DFT results

Compound, Case, Method, Remark, "Core-level Hf 4f7/2 binding energy (from the vacuum level of the adsorbate-free surface, calibrated to one measured line) [eV]"
clean m-HfO2(-111), "surface Hf atom (bonded to 6 O, and to O of the adsorbate; 1.4 Å below the adsorbate-free surface's top heavy atom; one of 3 alike) beside intact adsorbed dicobalt hexacarbonyl tert-butylacetylene, at a coverage of 0.76/nm²", PBEsol ΔSCF on r²SCAN+rVV10 geometries, "its lab check passed, but had no case like this; its calibration, in a metal, may not carry over; at best metastable, as a reacted form is lower; less sure, as electrons probably drifted into a level that the hole pulls down; less sure for a transition metal in a compound", 21.33